CsBaP (space group P4/nmm) was studied in DFT-r2SCAN, where its crystal density equals 3.87 g cm⁻³, its E<sub>hull</sub> (compound itself excluded from the hull) equals 33 meV per atom and its cohesive energy E<sub>c</sub> equals 2.89 eV per atom.